compound  system  functional  minimum H-Co distance between adsorbate H and surface Co [Å]  maximum change in C–H bond length upon adsorption [Å]  maximum change in Ta–N bond length upon adsorption [Å]  maximum change in C–N bond length upon adsorption [Å]
Ta(NMe2)5 adsorbed on bare Co(0001)  coverage 0.68 per nm², intact  r2SCAN+rVV10  2.05  0.033  0.020  -0.018